compound & symmetry & case & theory & remark & RPBE energy barrier for N$_{2}$ dissociation from the molecularly adsorbed state [eV] & DFT-RPBE energy of side-by-side N$_{2}$ dissociation products [eV] \\
\hline
Sc2Co3Ga & P63/mmc & (0001) surface & RPBE & on the second side of (0001), next to Co and Sc & 0.50 & -1.80 \\